Calculations on Ru2WLi [Fm-3m, no. 225] with r²SCAN yield a ΔHf of -0.06 eV atom⁻¹.
Calculations on Nb36NiSr5O96 [Pm, no. 6] with r²SCAN yield a ΔHf of -2.93 eV atom⁻¹.
With r²SCAN, we obtain for Al3W2Ge [C2, no. 5] a ΔHf of -0.08 eV atom⁻¹.
Calculations on PdSm4O7 [P-1, no. 2] with r²SCAN yield a ΔHf of -3.22 eV atom⁻¹.
Calculations on Ag7ZnCr8Zr8S32 [Fmm2] with r²SCAN yield a ΔHf of -1.20 eV atom⁻¹.
Calculations on Co3MnO8 [P63mc] with HSE06 yield a ΔHf of -1.00 eV atom⁻¹.
Calculations on NaScHfO4 [Pmc21] with r²SCAN yield a ΔHf of -3.40 eV atom⁻¹.
With r²SCAN+U, we obtain for LiNiPO4 [Cmcm] a ΔHf of -2.26 eV atom⁻¹.
Calculations on 3R-NbSe2 [R3m, no. 160] with r²SCAN+rVV10 yield a ΔHf of -1.01 eV atom⁻¹.
With r²SCAN, we obtain for Nb3Ni2 [I4/mmm] a ΔHf of -0.09 eV atom⁻¹.
Calculations on VTi6O12 [R-3, no. 148] with r²SCAN yield a ΔHf of -3.16 eV atom⁻¹.
Calculations on ordered Al2GeTe0.9375Se0.0625 [P-4, no. 81] with HSEsol yield a ΔHf of -0.27 eV atom⁻¹.
With r²SCAN, we obtain for Pd3LaTe4 [Pm-3n, no. 223] a ΔHf of -0.76 eV atom⁻¹.
With r²SCAN, we obtain for Y3Si4 [Cmcm] a ΔHf of -0.76 eV atom⁻¹.
Calculations on Hf3O3N2 [Cmcm] with HSE06 yield a ΔHf of -2.82 eV atom⁻¹.
Calculations on CdAsP [I2_12_12_1, no. 24] with HSEsol yield a ΔHf of -0.12 eV atom⁻¹.
With r²SCAN, we obtain for Pt2Ta [Immm, no. 71] a ΔHf of -0.80 eV atom⁻¹.
With r²SCAN, we obtain for YCl [R-3m, no. 166] a ΔHf of -1.77 eV atom⁻¹.
With HSE06, we obtain for Sr2SbCl [R-3m, no. 166] a ΔHf of -1.69 eV atom⁻¹.
With r²SCAN+rVV10, we obtain for CuRh2Sm2 [Immm, no. 71] a ΔHf of -0.62 eV atom⁻¹.
Calculations on ordered Mg0.5Cd0.5FeTiP3O12 [R3, no. 146] with r²SCAN+U yield a ΔHf of -2.56 eV atom⁻¹.
With r²SCAN+rVV10, we obtain for HfY2S5 [Pnma, no. 62] a ΔHf of -2.21 eV atom⁻¹.
Calculations on MoO8N2 [P2_1/c, no. 14] with r²SCAN+rVV10 yield a ΔHf of -0.90 eV atom⁻¹.
With r²SCAN, we obtain for Ti7Re(CO3)16 [P-1] a ΔHf of -1.89 eV atom⁻¹.
Calculations on TaCu3Te2Se2 [Cmm2, no. 35] with r²SCAN+rVV10 yield a ΔHf of -0.43 eV atom⁻¹.
With r²SCANh, we obtain for ScBiS2 [P2_1/m, no. 11] a ΔHf of -1.44 eV atom⁻¹.
With r²SCAN0, we obtain for ordered Ba0.0625Sr0.25Ca0.6875O [I4/mmm, no. 139] a ΔHf of -3.06 eV atom⁻¹.
With r²SCAN+rVV10, we obtain for InSe3 [P1, no. 1] a ΔHf of -0.36 eV atom⁻¹.
With r²SCAN, we obtain for W7Mo24Fe [Fm-3m] a ΔHf of 0.02 eV atom⁻¹.
With r²SCAN, we obtain for La2Ni9Sb [Cmmm] a ΔHf of -0.30 eV atom⁻¹.
With r²SCAN, we obtain for Pr2Mn4Co13 [R3m] a ΔHf of 0.00 eV atom⁻¹.
Calculations on Ga2HgO4 [Fd-3m, no. 227] with r²SCAN yield a ΔHf of -1.56 eV atom⁻¹.